Computed values

r2SCAN gives Ni2MnTe3 (space group P63/mmc) a minimum matching area on Ge(001) within 2% lattice mismatch of 113 Å² and an epitaxial strain on Ge(001) (best simple match) of 7.7 %.
r2SCAN gives monoclinic Zr$_5$NbC$_3$ (space group #12) a G of 93 GPa and a Young's modulus of 237 GPa.
a dielectric-dependent hybrid + spin-orbit coupling gives a KNbO$_3$/YSc$_{0.5}$In$_{0.5}$O$_3$ heterostructure, pseudomorphic on Ba$_{0.5}$Sr$_{0.5}$TiO$_3$(001) (remark: this method failed a lab check: barrier for electrons) a conduction band offset of the second layer with respect to the first layer of 3.39 eV.
r²SCAN+rVV10 predicts that I4/mcm SrS2(112) on Fm-3m CrN(100) has a work of separation of 1.12 J/m2, a closest atomic contact across the interface of 2.38 Å and an interface dipole potential step ΔV of -0.714 eV.
r²SCAN+rVV10 gives SiC (110) (F-43m) on top of SnTe (100) a work of separation of 1.51 J/m2, a closest atomic contact across the interface of 2.30 Å and an interface dipole potential step ΔV of 1.08 eV.
r²SCAN+rVV10 predicts that AlInP$_2$ (100) [zincblende (110)] on top of AgGaTe$_2$ (101) has a work of separation of 0.710 J/m2, a closest atomic contact across the interface of 2.35 Å and an interface dipole potential step ΔV of -0.0191 eV.
r2SCAN gives Y3Rh2Cd3 (space group P-62m) a calculated energy gap of 0.00 eV.
r²SCAN+rVV10 with HSE06 band edges predicts that a B$_6$O (0001)/MgSe (100) heterostructure, fit 2 has a valence band offset of the film with respect to the substrate of 0.140 eV and a conduction band offset of the film with respect to the substrate of 0.407 eV.
a dielectric-dependent hybrid + spin-orbit coupling predicts that β-Al0.75In0.5Ga0.75O3/β-Ga2O3 on β-In0.25Ga1.75O3(001) (remark: this method failed a lab check: barrier for holes) has a valence band offset of the first layer with respect to the second layer of 0.00684 eV.
HSE06 + spin-orbit coupling gives a Ge/MgS heterostructure, pseudomorphic on Ge(110) (remark: this method failed a lab check: barrier for electrons) a conduction band offset of the second layer with respect to the first layer of 0.501 eV.
r²SCAN+rVV10 gives SrHfO$_3$ (001) with a Pt (111) overlayer (remark: this method failed a lab check: a work of adhesion's change between two substrates) a work of separation of 1.44 J/m2, a metal–substrate work of adhesion W$_a$ (not exceeding 2σ_metal) of 1.44 J/m2 and a Young contact angle θ$_Y$ of 108 deg.
r²SCAN+rVV10 with HSE06 band edges predicts that a TiN (100) contact to NaRhO$_2$ (10-14) (remark: this method failed a lab check: a barrier's change between two metals on one substrate) has an n-type SBH of 0.528 eV and a p-type SBH of 2.72 eV.
r²SCAN+rVV10 with HSE06 band edges predicts that a ferroelectric orthorhombic HfO$_2$ (110)/GeS (001) heterostructure, fit 2 has a valence band offset of the film with respect to the substrate of -2.94 eV and a conduction band offset of the film with respect to the substrate of 1.42 eV.
r²SCAN+rVV10 predicts that CuAl$_2$ (110) on top of BiSe$_2$ (100) has a closest atomic contact across the interface of 2.38 Å and an interface dipole potential step ΔV of -0.366 eV.
r²SCAN+rVV10 predicts that VH$_2$ (111) on top of Ru (10-11) has a work of separation of 4.15 J/m2, a closest atomic contact across the interface of 1.77 Å and a work function of the film minus that of the substrate of -0.496 eV.
r2SCAN gives an Os$_3$Hf/a-HfO$_2$ stack (remark: a learned potential made the glass; this method failed a lab check: effective work function on HfO₂) an effective work function (EWF) of 3.99 eV.